## tetragonal BiOBr (P4/nmm)
r2SCAN results
mean electron effective mass: 0.36 electron masses

## PbFCl-type CaHBr
r²SCAN+rVV10 results
mean electron effective mass: 0.75 electron masses

## barium neptunium sulfide Ba2NpS6 (#119)
r2SCAN results
calculated least direct gap: 1.06 eV

## H1 Mg1 N1 Ti2 (#160)
r2SCAN results
formation energy: -0.94 eV per atom